DFT results

[r²SCAN with HSE06 band edges] alpha-Al2O3 (R-3c), Nb on Al's site (remark: such peaks were too low in GaN): emission peak if radiative (electron capture at charge +2) = 3.13 eV
[r²SCAN with HSE06 band edges] 3C-SiC (F-43m, cubic), H on the C site (remark: an unsure finite-size correction; such peaks were too low in GaN): emission peak if radiative (electron capture at charge +3) = 0.69 eV